Calculated properties

reactant adduct in the vapor-phase protolysis step TaF$_{4}$I + HI → TaF$_{3}$I$_{2}$ + HF, 2S+1 = 1 / r2SCAN-D4//ωB97X-D3(BJ) (remark: not checked against measurements) / relative enthalpy ΔH at 298 K (isolated reactants taken as zero) -20.1 kJ/mol
product complex of the gas-phase reaction Hf(CH3O)(MeCp)2(CH3) + HOSiH2OSiH2OH → Hf(OSiH2OSiH2OH)(CH3O)(MeCp)(CH3) + MeCpH, singlet; path: direct proton transfer from the second OH; second reactant: a molecular model of a pair of neighbouring silanols; surface modeled: silica; MeCpH: 1-methylcyclopentadiene / PW6B95-D3(BJ)//ωB97X-D3(BJ) (remark: not checked against measurements) / relative enthalpy ΔH at 298 K (isolated reactants taken as zero) -70.7 kJ/mol
product complex of the gas-phase abstraction SiH(N(CH3)2)3 + F → SiH(N(CH2)(CH3))(N(CH3)2)2 + HF, calculated as a doublet / PW6B95-D3(BJ)//ωB97X-D3(BJ) (remark: not checked against measurements) / relative enthalpy ΔH at 298 K (isolated reactants taken as zero) -223.1 kJ/mol
intermediate formed when TaHF$_{4}$ undergoes gas-phase ligand exchange with BH$_{3}$ to yield TaH$_{2}$F$_{3}$ and BH$_{2}$F, singlet state, old and new bonds both present / ωB97M-V//ωB97X-D3(BJ) (remark: not checked against measurements) / relative enthalpy ΔH at 298 K (isolated reactants taken as zero) -58.0 kJ/mol